Simulation summary

ScBiO4 (Cmmm); DFT (PBEsol); lowest Γ-point phonon frequency excluding acoustic modes (imaginary reported as negative) 91.73 cm⁻¹; orientation-averaged phonon thermal conductivity at 300 K 19.70 W/(m K); direction-averaged lattice contribution to the thermal conductivity at 300 K with every element isotopically pure 19.71 W/(m K)
Ba3Zn (P4/mmm); WC; DOS within ~0.4 eV of EF 1.030 states/eV per atom
Ca2AuN (R3m); DFT (PBEsol); directionally averaged hole effective mass (harmonic mean) 2.810 mₑ
BiSb3SeTe5 (R3m); r2SCAN+D3(BJ); unit cell dimension a 4.266 Å; c-axis lattice parameter 61.52 Å; ρ_calc 6.635 g/cm³; mean distance to the closest neighbouring atom 3.021 Å
MgHg2ZnTe4 (R3m); MACE-MPA-0 (machine-learned potential); arithmetic mean of the Voigt and Reuss shear moduli 14.57 GPa; Hill-averaged Young's modulus 38.46 GPa; C11 58.72 GPa; C12 26.34 GPa; C13 20.84 GPa; C33 66.61 GPa
ZrTe2 (R-3m), ε_biax = -0.5% in the (0001) plane; DFT-LDA; calculated bandgap energy 0.00 eV
AgCu2AlO4 (I-42m); hybrid DFT (HSE06); calculated bandgap energy 2.35 eV
SnSe2 (P21); DFT (r2SCAN); ρ_calc 4.520 g/cm³; mean distance to the closest neighbouring atom 2.551 Å; unit cell dimension a 6.337 Å; length of lattice vector b 10.93 Å; c-axis lattice parameter 6.633 Å; β (conventional cell) 117.8 deg [measured: SnSe2 (trigonal, P-3m1): density 6.01 g/cm³]
ZrZnBi (I4/mmm); hybrid DFT (HSE06); C33 142.0 GPa; C44 38.48 GPa; VRH Poisson's ratio 0.266; isotropic aggregate VP 3.678 km/s; polycrystalline transverse sound velocity 2.076 km/s; Debye temperature ΘD from the average sound velocity 242.5 K
LaYSbSe (P2/m); r2SCAN+SOC; volume 29.5 Å3/atom
In3GaP3As (Pmm2); B1WC; calculated bandgap energy 1.14 eV
Cs3TaSe2Po2 (Fmm2); DFT (r2SCAN); ΔHf -1.08 eV per atom
Ni3RhSi8 (Pm-3m); PET-OMAD-S (machine-learned potential); arithmetic mean of the Voigt and Reuss shear moduli 55.77 GPa; Hill-averaged Young's modulus 149.5 GPa; maximum phonon frequency at Γ (simulation cell) 440.5 cm⁻¹; formation energy referenced to the Fm-3m phases of NiSi2 and RhSi2 -21.55 meV atom⁻¹; VRH Poisson's ratio 0.340; isotropic aggregate VP 6.674 km/s
AlIn2P3 (P6322); vdW-DF3-opt2; volume 19.7 Å3/atom
Pb4SnTe5 (R-3m); hybrid DFT (HSE06); ΔHf -0.43 eV per atom
LaMoN3 (Pmc21), +1.6% strain along [010], no Poisson relaxation; DD-RSH-CAM+SOC; calculated minimum direct band gap 2.205 eV